Calculated properties

Q: What does DFT (r2SCAN) give for ordered EuGe0.75Si0.25 (space group #25)?
A: The principal EFG component V_zz at the Si site is -3.77 ×10²¹ V/m² and the EFG asymmetry parameter η at the Si site is 0.83.

Task: estimate the DFT (r2SCAN) result for AgF6IrSr (space group #163).
Answer: principal EFG component V_zz at the F site 15.0 ×10²¹ V/m² and EFG asymmetry parameter η at the F site 0.22

Task: estimate the DFT (r2SCAN) result for CuMgPdSr (space group #160).
Answer: principal EFG component V_zz at the Sr site -6.34 ×10²¹ V/m², EFG asymmetry parameter η at the Sr site 0.00, magnitude of e²qQ/h at the Sr site 46.8 MHz, highest-frequency Sr NQR line 7.80 MHz, principal EFG component V_zz at the Mg site 2.64 ×10²¹ V/m² and EFG asymmetry parameter η at the Mg site 0.00

Q: What does DFT (r2SCAN) give for AuLa3Zn (space group #63)?
A: The principal EFG component V_zz at the Zn site is -1.01 ×10²¹ V/m², the EFG asymmetry parameter η at the Zn site is 0.03, the magnitude of e²qQ/h at the Zn site is 2.97 MHz and the highest-frequency Zn NQR line is 0.889 MHz.

Q: What does DFT (r2SCAN) give for CrFeKS3 (space group #11)?
A: The principal EFG component V_zz at the K site is -1.57 ×10²¹ V/m², the EFG asymmetry parameter η at the K site is 0.52, the magnitude of e²qQ/h at the K site is 2.28 MHz, the highest-frequency K NQR line is 1.19 MHz, the principal EFG component V_zz at the Fe site is -3.02 ×10²¹ V/m² and the EFG asymmetry parameter η at the Fe site is 0.12.

Q: What does DFT (r2SCAN) give for CaIn5Ni (space group #123)?
A: The principal EFG component V_zz at the Ca site is 0.52 ×10²¹ V/m², the EFG asymmetry parameter η at the Ca site is 0.00, the magnitude of e²qQ/h at the Ca site is 0.509 MHz, the highest-frequency Ca NQR line is 0.109 MHz, the principal EFG component V_zz at the Ni site is -0.83 ×10²¹ V/m² and the EFG asymmetry parameter η at the Ni site is 0.00.

Task: estimate the r2SCAN+rVV10 result for Br6RbTlZr (space group #163).
Answer: principal EFG component V_zz at the Zr site 0.121 ×10²¹ V/m², EFG asymmetry parameter η at the Zr site 0.00, magnitude of e²qQ/h at the Zr site 0.517 MHz, highest-frequency Zr NQR line 0.155 MHz, principal EFG component V_zz at the Br site 12.8 ×10²¹ V/m² and EFG asymmetry parameter η at the Br site 0.56

Task: estimate the DFT (r2SCAN) result for Ba3Ge4Si2 (space group C2/m).
Answer: principal EFG component V_zz at the Si site 1.77 ×10²¹ V/m² and EFG asymmetry parameter η at the Si site 0.69

Task: estimate the DFT (r2SCAN) result for Ga2Rh4ScY (space group #123).
Answer: principal EFG component V_zz at the Rh site -0.58 ×10²¹ V/m² and EFG asymmetry parameter η at the Rh site 0.83

Q: What does DFT (r2SCAN) give for Al4FeSc2Si2 (space group #139)?
A: The principal EFG component V_zz at the Sc site is -0.59 ×10²¹ V/m², the EFG asymmetry parameter η at the Sc site is 0.02, the magnitude of e²qQ/h at the Sc site is 3.15 MHz, the highest-frequency Sc NQR line is 0.676 MHz, the principal EFG component V_zz at the Fe site is 4.16 ×10²¹ V/m² and the EFG asymmetry parameter η at the Fe site is 0.04.

Task: estimate the r2SCAN+U result for cobalt(IV) oxide (CoO2) (space group #60).
Answer: principal EFG component V_zz at the Co site -1.79 ×10²¹ V/m², EFG asymmetry parameter η at the Co site 0.94, magnitude of e²qQ/h at the Co site 18.2 MHz, highest-frequency Co NQR line 3.53 MHz, principal EFG component V_zz at the O site 2.93 ×10²¹ V/m² and EFG asymmetry parameter η at the O site 0.74

Task: estimate the r2SCAN+rVV10 result for KZrSe2F (space group P21/m).
Answer: principal EFG component V_zz at the K site 1.14 ×10²¹ V/m², EFG asymmetry parameter η at the K site 0.13, magnitude of e²qQ/h at the K site 1.67 MHz, highest-frequency K NQR line 0.836 MHz, principal EFG component V_zz at the Zr site -6.01 ×10²¹ V/m² and EFG asymmetry parameter η at the Zr site 0.07